Computed values

When H_O in low-density a-InGaZnO4 (4.75 g/cm³) (mean value over the sites) is calculated with HISS + transition-state theory with r2SCAN prefactors (remark: a learned potential made the glass; not checked against measurements), the order of magnitude (log10) of the per-second rate of the lowest-barrier hop from H on metal to hydroxyl at 100 °C, charge +1 is -5.0, the order of magnitude (log10) of the per-second rate of the lowest-barrier hop from H on metal to hydroxyl at 250 °C, charge +1 is 0.2 and the order of magnitude (log10) of the per-second rate of the lowest-barrier hop from H on metal to hydroxyl at 400 °C, charge +1 is 3.2.
We ran DD-PBE0 + transition-state theory with r2SCAN prefactors on an interstitial H2 molecule in a-InGaZnO of composition In:Ga:Zn = 2:1:3 (mean over sites beside voids) (remark: a learned potential made the glass; not checked against measurements) and found that its log10 of the lowest-barrier hop rate per second, H2 → H on metal + hydroxyl, charge 0, 100 °C is 6.3, its log10 of the lowest-barrier hop rate per second, H2 → H on metal + hydroxyl, charge 0, 250 °C is 8.0 and its log10 of the lowest-barrier hop rate per second, H2 → H on metal + hydroxyl, charge 0, 400 °C is 8.9.
We ran HSE06 + transition-state theory with r2SCAN prefactors on an interstitial H2 molecule in amorphous In-Ga-Zn oxide (In:Ga:Zn = 4:2:3) (mean over sites beside voids) (remark: a learned potential made the glass; not checked against measurements) and found that its log10 of the lowest-barrier hop rate per second, H2 → H on metal + hydroxyl, charge 0, 100 °C is 7.1, its log10 of the lowest-barrier hop rate per second, H2 → H on metal + hydroxyl, charge 0, 250 °C is 8.6 and its log10 of the lowest-barrier hop rate per second, H2 → H on metal + hydroxyl, charge 0, 400 °C is 9.4.
We ran r2SCAN + transition-state theory on two H at a single O vacancy site in amorphous In Zn oxide with In and Zn in the atomic ratio 1:3 (mean value over the sites) (remark: a learned potential made the glass; not checked against measurements) and found that its log10 of the jump rate in Hz at 100 °C, lowest-barrier H hop between metal neighbours, charge state 0 is 4.0, its log10 of the jump rate in Hz at 250 °C, lowest-barrier H hop between metal neighbours, charge state 0 is 6.7 and its log10 of the jump rate in Hz at 400 °C, lowest-barrier H hop between metal neighbours, charge state 0 is 8.1.
When a V_O+2H complex in a-InGaZnO (In:Ga:Zn = 4:1:1) (mean value over the sites) is calculated with HISS + transition-state theory with r2SCAN prefactors (remark: a learned potential made the glass; not checked against measurements; in r2SCAN it would probably ionise first at some sites), the log10 of the jump rate in Hz at 100 °C, lowest-barrier H hop between metal neighbours, charge state 0 is -0.8, the log10 of the jump rate in Hz at 250 °C, lowest-barrier H hop between metal neighbours, charge state 0 is 3.1 and the log10 of the jump rate in Hz at 400 °C, lowest-barrier H hop between metal neighbours, charge state 0 is 5.3.
When hydrogen interstitial (H_i) in a-In-Ga-Zn-O with In:Ga:Zn = 1:3:2 (mean value over the sites) is calculated with DD-PBE0 + transition-state theory with r2SCAN prefactors (remark: a learned potential made the glass; not checked against measurements; in r2SCAN it would probably ionise first at some sites; a larger cell would probably lower r2SCAN's barrier at some sites), the order of magnitude (log10) of the per-second rate of the lowest-barrier hop from H on metal to hydroxyl at 100 °C, charge -1 is -1.5, the order of magnitude (log10) of the per-second rate of the lowest-barrier hop from H on metal to hydroxyl at 250 °C, charge -1 is 2.7 and the order of magnitude (log10) of the per-second rate of the lowest-barrier hop from H on metal to hydroxyl at 400 °C, charge -1 is 5.0.
When two H at a single O vacancy site in amorphous In Ga oxide with In and Ga in the atomic ratio 1:1 (mean value over the sites) is calculated with HISS + transition-state theory with r2SCAN prefactors (remark: a learned potential made the glass; not checked against measurements; a larger cell would probably lower r2SCAN's barrier at some sites), the log10 of the rate per second for two metal-bound H converting to H2, lowest-barrier path, charge 0, at 100 °C is -9.3, the log10 of the rate per second for two metal-bound H converting to H2, lowest-barrier path, charge 0, at 250 °C is -2.8 and the log10 of the rate per second for two metal-bound H converting to H2, lowest-barrier path, charge 0, at 400 °C is 0.9.
We ran HSE06 + transition-state theory with r2SCAN prefactors on interstitial H in amorphous In-Ga-Zn oxide (In:Ga:Zn = 1:1:2) (mean over sites) (remark: a learned potential made the glass; not checked against measurements; in r2SCAN it would probably ionise first at some sites) and found that its log10 of the jump rate in Hz at 100 °C, lowest-barrier H hop between metal neighbours, charge state -1 is 2.5, its log10 of the jump rate in Hz at 250 °C, lowest-barrier H hop between metal neighbours, charge state -1 is 5.6 and its log10 of the jump rate in Hz at 400 °C, lowest-barrier H hop between metal neighbours, charge state -1 is 7.3.
We ran r2SCAN + transition-state theory on an interstitial H2 molecule in amorphous Ga-Zn oxide (Ga:Zn = 1:1) (mean over sites beside voids) (remark: a learned potential made the glass; not checked against measurements) and found that its log10 of the lowest-barrier hop rate per second, H2 → H on metal + hydroxyl, charge 0, 100 °C is 4.0, its log10 of the lowest-barrier hop rate per second, H2 → H on metal + hydroxyl, charge 0, 250 °C is 6.2 and its log10 of the lowest-barrier hop rate per second, H2 → H on metal + hydroxyl, charge 0, 400 °C is 7.4.
When a substitutional H on an O site in amorphous indium zinc oxide (In/Zn = 2/1) (mean value over the sites) is calculated with r2SCAN + transition-state theory (remark: a learned potential made the glass; not checked against measurements; in r2SCAN it would probably ionise first at some sites), the log10 of the jump rate in Hz at 100 °C, lowest-barrier H hop between metal neighbours, charge state +1 is -2.5, the log10 of the jump rate in Hz at 250 °C, lowest-barrier H hop between metal neighbours, charge state +1 is 2.1 and the log10 of the jump rate in Hz at 400 °C, lowest-barrier H hop between metal neighbours, charge state +1 is 4.6.
We ran HISS + transition-state theory with r2SCAN prefactors on an O vacancy holding two H in amorphous In-Ga-Zn oxide (In:Ga:Zn = 2:3:1) (mean over sites) (remark: a learned potential made the glass; not checked against measurements; in r2SCAN it would probably ionise first at some sites) and found that its log10 of the jump rate in Hz at 100 °C, lowest-barrier H hop between metal neighbours, charge state 0 is -4.9, its log10 of the jump rate in Hz at 250 °C, lowest-barrier H hop between metal neighbours, charge state 0 is 0.2 and its log10 of the jump rate in Hz at 400 °C, lowest-barrier H hop between metal neighbours, charge state 0 is 3.0.
When hydrogen interstitial (H_i) in a-In-Ga-Zn-O with In:Ga:Zn = 3:2:1 (mean value over the sites) is calculated with DD-PBE0 + transition-state theory with r2SCAN prefactors (remark: a learned potential made the glass; not checked against measurements), the log10 of the intersite proton jump rate in Hz at 100 °C, lowest-barrier hop between O sites, charge state +1 is 5.1, the log10 of the intersite proton jump rate in Hz at 250 °C, lowest-barrier hop between O sites, charge state +1 is 7.2 and the log10 of the intersite proton jump rate in Hz at 400 °C, lowest-barrier hop between O sites, charge state +1 is 8.4.